## α-cristobalite SiO2(101) with 4.9 single silanols per nm², reaction La-O-H* + SiCl4 → La-O-SiCl3* + HCl (next cycle's ligand exchange; following O-H* + LaCp3 → O-La(C5H5)2* + CpH and then O-La(C5H5)2* + H2O → O-La(C5H5)(OH)* + CpH and then O-La(C5H5)(OH)* + H2O → O-La(OH)2* + CpH; the grafted La is bonded to two O and two OH of the surface), 1.63 nm² cell
transition-state theory on r²SCAN+rVV10 results
remark: this method missed its lab check on barriers; a lower path may exist; the starting surface has a lower form
decimal log of the rate constant in s⁻¹ for passing the barrier from an intermediate at 100 °C: 6.3
decimal log of the rate constant in s⁻¹ for passing the barrier from an intermediate at 200 °C: 7.7
decimal log of the rate constant in s⁻¹ for passing the barrier from an intermediate at 300 °C: 8.6
decimal log of the rate constant in s⁻¹ for passing the barrier from an intermediate at 400 °C: 9.2

## (100) face of germanium in the 2×1 reconstruction, with each dimer passivated by one OH and one H and OH confined to one side of the row, etch step (*Ge)2(*GeH)Ge(OH) + H2O(g) + H2O(g) → (*Ge)(*GeH)Ge(OH)2 + *GeH + H2O(g) (H2O breaking the Ge-Ge back bond, with a second H2O as the proton's relay), at the Ge initially bonded to O at 1.80 Å and to Ge at 2.44, 2.45 and 2.52 Å, breaking its 2.45 Å bond, 1.28 nm² cell
transition-state theory on rev-vdW-DF2//r²SCAN+rVV10 results
remark: r2SCAN+rVV10 missed its lab check on barriers
decadic logarithm of the barrier-crossing rate constant in s⁻¹ from the adsorbed state at 25 °C: -17.4
decadic logarithm of the barrier-crossing rate constant in s⁻¹ from the adsorbed state at 250 °C: -5.0
decadic logarithm of the barrier-crossing rate constant in s⁻¹ from the adsorbed state at 600 °C: 1.6

## Si(100)-(2×1), with one NH2 and one H on each dimer, and every NH2 on the same side of the row, reaction N-H* + Sn(NMe2)4 → N-Sn(NMe2)3* + HNMe2 (first ligand exchange), 1.18 nm² cell
transition-state theory on rev-vdW-DF2//r²SCAN+rVV10 results
remark: r2SCAN+rVV10 missed its lab check on barriers
decadic logarithm of the unimolecular rate constant (s⁻¹) for reaction of the adsorbed complex at 100 °C: 7.4
decadic logarithm of the unimolecular rate constant (s⁻¹) for reaction of the adsorbed complex at 200 °C: 8.5
decadic logarithm of the unimolecular rate constant (s⁻¹) for reaction of the adsorbed complex at 300 °C: 9.2
decadic logarithm of the unimolecular rate constant (s⁻¹) for reaction of the adsorbed complex at 400 °C: 9.7

## β-Si₃N₄(0001) with surface group densities of 6.0 nm⁻² for NH₂ and 6.0 nm⁻² for NH, etch step (*N)2GeF2 + HF(g) + H2O(g) → (*N)GeF3···*NH + H2O(g) (HF adding across the Ge-N back bond, with H2O as the proton's relay; once the site has reacted with 1 HF; Ge in place of the reacting Si atom; the site also has a dative bond to *NH2), 1.50 nm² surface cell
transition-state theory on RPBE//r²SCAN+rVV10 results
remark: r2SCAN+rVV10 missed its lab check on barriers; a higher saddle may lie on the way
decadic logarithm of the barrier-crossing rate constant in s⁻¹ from the adsorbed state at 25 °C: -6.2
decadic logarithm of the barrier-crossing rate constant in s⁻¹ from the adsorbed state at 250 °C: 1.9
decadic logarithm of the barrier-crossing rate constant in s⁻¹ from the adsorbed state at 600 °C: 6.2